Computed values

1. Cr5Ge3C (P63/mcm): r2SCAN meta-GGA G-modulus 72.4 GPa, Young's modulus of elasticity 162 GPa, lateral contraction ratio ν 0.12, theoretical density 6.94 g cm⁻³, bulk modulus 69.7 GPa, universal anisotropy index A^U 0.14